DFT results

r²SCAN predicts that Ta2SiGe3 in Amm2 has an electronic density of states near the Fermi level (within about 0.2 eV) of 0.266 states/eV per atom.
BLYP predicts that strontium aluminum germanide (SrAlGe) in P-6m2 has an electronic density of states near the Fermi level (within about 0.2 eV) of 0.410 states/eV per atom and an average vF of 5.840 10⁵ m/s.
SCAN predicts that Ta4VC5 in R-3m has an electronic density of states near the Fermi level (within about 0.2 eV) of 0.368 states/eV per atom.
GGA-PBEsol gives indium sodium oxide (InNaO) in P4/mmm (+2.25% equibiaxial strain in (110), other strain components zero) an electronic density of states near the Fermi level (within about 0.2 eV) of 0.222 states/eV per atom, a strain energy of 8.229 meV/atom and an average in-plane stress (tensile positive) of 3.472 GPa.
GGA-PBEsol predicts that rock-salt TaC in Fm-3m has an electronic density of states near the Fermi level (within about 0.2 eV) of 0.312 states/eV per atom, an average vF of 9.633 10⁵ m/s, a modulus of rigidity (Hill average) of 229.0 GPa, a VRH-averaged elastic modulus E of 562.9 GPa, a c11 of 775.3 GPa and a c12 of 131.6 GPa. As measured, it has a shear modulus of 220 GPa (B1, 300 K), a Young's modulus of 540 GPa, a C11 of 550 GPa (B1, single crystal, neutron data) and a C12 of 150 GPa (B1, single crystal, neutron data).
r²SCAN gives Pt2Ni2Ga3Al3 in Pm (-1.5% biaxial strain in the (001) plane) an electronic density of states near the Fermi level (within about 0.2 eV) of 0.207 states/eV per atom.
r²SCAN gives nickel indium antimonide (Ni2InSb) in P21 (12 GPa) an electronic density of states near the Fermi level (within about 0.2 eV) of 0.375 states/eV per atom.
GGA-PBEsol predicts that a sheet of PbSTe has an electronic density of states near the Fermi level (within about 0.2 eV) of 0.885 states/eV per atom.